Computed values

La2ScInO6 (P21/c), at 6 GPa / r2SCANh / theoretical bandgap energy: 5.5 eV
TiZr2S4Se2 (Cm) / B3LYP / theoretical smallest direct gap: 1.628 eV
CuTi2Hf (P4/mmm) / MS-PBEl / mean atomic volume: 17 Å³ per atom
Tm3PbGe (Pm-3m) / PBEsol / mean atomic volume: 31 Å³ per atom
MnCo2Pt9 (P4/mmm) / PBEsol+DMFT / highest long-lived on-site d-electron moment in the paramagnetic (PM) phase: 3.967 μB / highest instantaneous on-site magnetic moment of the d electrons: 4.077 μB
NiSrO3 (Pm-3m) / MACE-MPA-0 (machine-learned potential) / mean atomic volume: 12 Å³ per atom
BiO2 (C2/c) / r2SCAN / heat of formation: -1.1 eV per atom
C14H24N2NiO15P4 (C2/c), at 1.5 GPa / rVV10 / magnetic moment per atom: 0.0 μB per atom